## Fe5Co4Al (space group P4/mmm)
r2SCAN meta-GGA results
shear modulus: 110 GPa
Young's modulus: 277 GPa